Simulation summary

r²SCAN run on SrZrP2O8 (P-1) finished: calculated widest gap near the Fermi level = 4.865 eV, calculated gap between filled and empty levels = 4.865 eV
r²SCAN run on InZnZr2(110) (P4/mmm), 8.6 Å film finished: density of states within about 0.2 eV of the Fermi level = 0.942 states/eV per atom
HISS run on RuTiSi(100) (Pnma), 12.1 Å film finished: calculated band gap = 0.00 eV
PBEsol run on Ru2WTi3, slab model of the (110) surface, about 9 Å thick finished: density of states within about 0.2 eV of the Fermi level = 1.038 states/eV per atom
GAM run on SnAg2S2Te(100) (Cmc2_1), 18.4 Å film finished: electron affinity = 4.19 eV
PBEsol run on Mn2FeSn (F-43m), neutral Fe-on-Mn antisite (next to 4 Fe and 4 Mn), 32-atom cell (remark: doubtful) finished: density of states within about 0.4 eV of the Fermi level = 0.808 states/eV per atom, spin polarisation near the Fermi level = 43.01 %, net spin moment of the cell = 17.11 μB, largest spin moment on one atom = 2.816 μB
r²SCAN run on Ga12Mn(001) (Im-3), 11.2 Å film finished: magnetic moment = 0.25 μB/atom
r²SCAN run on ordered BeSnP0.5As1.5 (C2) finished: formation energy = -0.27 eV/atom
HSE06 run on AlSiCN(11-20) (P3m1), 7.7 Å film finished: surface energy = 2.65 J/m2
WC run on strontium selenite (Pnma), iron-for-selenium substitution, 1 in 8 (remark: doubtful: it includes the strain energy of another functional's geometry) finished: substitution energy = -0.27 eV
LDA run on Na2ZrF6 (P-31m), neutral Zr-on-Na antisite, 27-atom cell finished: calculated widest gap near the Fermi level = 6.547 eV, calculated gap between filled and empty levels = 0.049 eV
r2SCAN+SOC run on PdMg3(11-20) (P6_3/mmc), 11.5 Å film (remark: doubtful: it includes the strain energy of another functional's geometry) finished: surface energy = 0.95 J/m2